compound; space group; case; method; theoretical largest energy gap near the Fermi level [eV]; theoretical occupied-unoccupied gap [eV]; experiment
Sn3HfO8; Cm, monoclinic; neutral missing O atom (site 6 of 8), 36-atom cell; WC; 1.468; 1.468; -
ordered Ge0.75Si0.25; C2, monoclinic; Al substitutional on Si (next to 3 Ge and 1 Si), 1 in 6; rSCAN; 0.779; 0.000; -
NiPtTi2Ge2; P-4m2, tetragonal; neutral missing Ni atom, 24-atom cell; CAM-B3LYP; 2.464; 2.464; -
stannite CdCu2GeS4; -; -; HSE06; 1.639; 1.639; CdCu2GeS4 (orthorhombic, Pmn21): band gap = 2.05 eV
ordered Cd0.75Zn0.25Se0.75Te0.25; R3m, rhombohedral; As substitutional on Te, 1 in 4; PBEsol; 0.430; 0.000; -
AlBN2; P-4m2; neutral N vacancy (next to 4 B), 32-atom cell; HSE06; 1.222; 0.000; -
Cd2Zn4S3Se3; P3m1; -; HSE06; 1.736; 1.736; -
AlWO4; C2/m, monoclinic; Ta substitutional on Al, 16.7% Ta; LDA; 0.925; 0.000; -